First-principles data

| crystal | symmetry | system | method | V/N [Å³ per atom] |
|---|---|---|---|---|
| Pb2S2SeZn | No. 15 | - | hybrid DFT (HSE06) | 24.6 |
| F3RbTa | No. 221 | under biaxial strain of -1.5% in the (001) plane | hybrid DFT (HSE06) | 16.2 |